Sn2RbCsBr6 (P4/mmm, tetragonal) by LAK -> CBM effective mass 0.18 m_e
Zr2SrCaO6 (Amm2, orthorhombic) by DFT-PBE -> CBM effective mass 0.95 m_e
ordered Cd0.75Zn0.25Cl2, nanosheet by AM05 -> CBM effective mass 0.50 m_e
LiGaSTe (Aem2) by DFT-PBEsol (remark: doubtful) -> CBM effective mass 0.31 m_e
2H-tungsten diselenide (P63/mmc, hexagonal) by DFT-PBEsol -> CBM effective mass 0.44 m_e
sodium bismuth fluoride (R-3m, rhombohedral) by rev-vdW-DF2 (remark: doubtful) -> CBM effective mass 1.38 m_e
In6P5As (P3m1, trigonal) by DFT-PBE (remark: doubtful: the gap is so narrow that the bands may be inverted) -> CBM effective mass 0.03 m_e
SnGeSe4, sheet, +1.2% biaxial strain in its plane by DFT (LDA) (remark: doubtful: the gap is so narrow that the bands may be inverted) -> CBM effective mass 0.36 m_e
SnBa2GeF8 (P4mm, tetragonal) by r²SCAN+SOC (remark: doubtful: the result may have an error that comes from the set-up or the analysis) -> CBM effective mass 0.67 m_e
Mg6ZnO7 (R-3m) by DFT-PBE -> CBM effective mass 0.43 m_e
lithium metathioborate (P3m1, trigonal), uniaxial strain ε = +1% along [0001] by rev-vdW-DF2 -> CBM effective mass 0.41 m_e
Sn2TiZrS8, nanosheet, biaxial strain ε_∥ = +4% by DFT-PBE -> CBM effective mass 0.58 m_e
Sn3ZrS3Se5 (P3m1, trigonal) by DFT (LDA) (remark: doubtful: the gap is so narrow that the bands may be inverted) -> CBM effective mass 0.40 m_e
HfGeO4 (I41/a), at 5 GPa by LAK -> CBM effective mass 0.80 m_e
Pb2CdCl6 (P3m1) by DFT (LDA) -> CBM effective mass 0.43 m_e
Ni4TiSiO8 (F-43m) by RPBE -> CBM effective mass 1.88 m_e